{"compound": "NbCrCSi", "space_group": "R3m, rhombohedral", "method": "GGA-PBEsol", "density of states N(E) averaged over approximately EF ± 0.2 eV [states/eV per atom]": 0.919, "Fermi velocity averaged over the Fermi surface [10⁵ m/s]": 2.615, "spin polarization near the Fermi level [%]": -11.11, "maximum local spin moment [μB]": 0.334}
{"compound": "Hg2Ag3Eu", "space_group": "Cmmm, orthorhombic", "method": "GGA-PBEsol", "remark": "doubtful", "density of states N(E) averaged over approximately EF ± 0.2 eV [states/eV per atom]": 0.812, "spin polarization near the Fermi level [%]": 43.69}